r2SCAN run on SrPd5 (space group P6/mmm) finished: formation enthalpy = -0.39 eV atom⁻¹
LDA run on Hf₃PtS₃Se₅ (space group P3m1, #156) (remark: doubtful: it includes the strain energy of another functional's geometry) finished: formation enthalpy = -1.26 eV atom⁻¹
PBEsol run on Ga₃PAs₂ (space group I4/mmm, #139) finished: formation enthalpy = -0.05 eV atom⁻¹
SevenNet-0 (machine-learned potential) run on LaGaO₃ (space group P6₃/mmc, #194) finished: formation enthalpy = -2.64 eV atom⁻¹
r2SCAN run on PbSi4GeC4 (space group Cm) finished: formation enthalpy = 0.28 eV atom⁻¹
LDA run on Al₃B₂As₅ (space group Imm2, #44) finished: formation enthalpy = -0.16 eV atom⁻¹
WC run on K₂Bi₂O₅ (space group P1, #1) finished: formation enthalpy = -1.25 eV atom⁻¹
HSE06 run on Hf2TaIn (space group P4/mmm) finished: formation enthalpy = -0.13 eV atom⁻¹
HSE06 run on Pt₂PdSi (space group Fmmm, #69) (remark: doubtful: it includes the strain energy of another functional's geometry) finished: formation enthalpy = -0.66 eV atom⁻¹
PET-OMAD-S (machine-learned potential) run on TaWRu₆ (space group P4/mmm, #123) finished: formation enthalpy = -0.12 eV atom⁻¹
r2SCAN+D4 run on Sr₃AlPO₃ (space group P6₃/mmc, #194) finished: formation enthalpy = -2.46 eV atom⁻¹
mBEEF run on Mg₂OS (space group Pmmn, #59) finished: formation enthalpy = -2.24 eV atom⁻¹